crystal & symmetry & system & theory & mean distance to the nearest neighbour [Å] & distance between the film's outermost nuclei [Å] & shortest distance between two atoms [Å] \\
\hline
BaCoNiAs2 & I-4m2 & (100) surface, 7.9 Å film & PBEsol & 2.471 & 6.284 & 2.227 \\
Sc4AlN5 & C2/m & (100) surface, 13.6 Å film & PBE & 2.095 & 12.28 & 1.885 \\